crystal  space group  case  method  bulk modulus [GPa]
zirconium tantalum nitride Zr₃Ta₅N₈  Amm2  at the lattice parameters of Ta₅Nb₃N₈  DFT (PBEsol)  381
intermetallic Lu₃Ru₂Zn₄  C2/m  at the lattice parameters of La₃Ru₂Zn₄  PET-OMat-S (machine-learned potential)  22
ordered ScSb₀.₅As₀.₂₅P₀.₂₅  P-3m1  -  r2SCAN meta-GGA  83
rubidium tin telluride Rb₂Sn₃Te₅  C2/m  -  PET-MAD-S 1.6 (machine-learned potential)  17